Simulation summary

Calculations on KCuZrTe3 (space group Cmcm, orthorhombic) with r²SCAN+rVV10 yield an energy of the cheapest swap of two unlike atoms of 1.70 eV.
With r²SCAN+rVV10, we obtain for KErTe2 (space group R-3m, rhombohedral) an energy of the cheapest swap of two unlike atoms of 2.58 eV.
With PBEsol, we obtain for Co2VGa (space group Fm-3m) an energy of the cheapest swap of two unlike atoms of 0.99 eV.
With r²SCAN+rVV10, we obtain for sulvanite Cu3NbTe4 an energy of the cheapest swap of two unlike atoms of 2.86 eV.
Calculations on wurtz-stannite Ag2CdSnS4 with r2SCAN yield an energy of the cheapest swap of two unlike atoms of 0.21 eV.
With r²SCAN+rVV10, we obtain for BaMg2Bi2 (space group P-3m1, trigonal) an energy of the cheapest swap of two unlike atoms of 2.99 eV.